Formula; Theory; Eckart transmission coefficient for the highest-energy transition state at 100 °C; Eckart transmission coefficient for the highest-energy transition state at 200 °C; Eckart transmission coefficient for the highest-energy transition state at 300 °C; Eckart transmission coefficient for the highest-energy transition state at 400 °C
the gas-phase ligand exchange Ir(CH2CHCHCH2)Cp + AlCl3 → Ir(CH2CHCHCH2)Cl + AlCpCl2; ωB97M-V//ωB97X-D3(BJ); 1; 1; 1; 1